Computed values

CHGNet 0.3.0 (machine-learned potential) predicts that tetragonal Ba₂FeNbO₆ (barium iron niobate) (space group P4/mmm, #123) (remark: not the ground state; without LO-TO splitting) has a maximum zone-center phonon frequency (no LO-TO splitting) of 644 cm-1.

PBE gives orthorhombic Sn₂GeSiO₈ (space group Cmm2, #35) (+2% biaxial strain parallel to (001), zero out-of-plane strain) a calculated minimum direct band gap of 0.856 eV.

PET-MAD-S 1.6+D3(BJ) (machine-learned potential) gives monoclinic GaAl₅Sb₃As₃ (space group Pm, #6) a V/N of 26 Å^3/atom.

MACE-MPA-0+D3(BJ) (machine-learned potential) predicts that tetragonal K₂CdH₂Br₂ (space group P4/mmm, #123) has a lowest zone-centre optic mode frequency (negative when imaginary) of 42.93 cm-1.